Ba3TaO6 (C2/m); DFT-PBEsol; formation energy -2.78 eV per atom
Al3B3N4Sb2 (P3m1); rev-vdW-DF2; formation energy -0.32 eV per atom